Calculated properties

compound & space group & functional & D(E) averaged from about 0.2 eV below to about 0.2 eV above E$_F$ [states/eV per atom] \\
\hline
hcp Hf & P63/mmc & AM05 & 0.790 \\